## diffusion of the pair of substitutional P and a vacancy on Ni sites along the Σ7 (321)[-111] symmetric tilt grain boundary in CsCl-type NiAl
PBEsol results
remark: not checked against measurements
ΔE_seg (reference: same defect in bulk NiAl, negative = segregation favored): -1.42 eV